| formula | space group | case | method | density of electronic states g(E) within roughly 0.4 eV on either side of the Fermi level [states/eV per atom] |
|---|---|---|---|---|
| BiSn | #44 | biaxially strained by +2.4% in the (100) plane | DFT-PBEsol | 0.530 |
| Pb3C2Ge | P3m1 | neutral Ge vacancy, 24-atom cell | DFT-r2SCAN | 0.237 |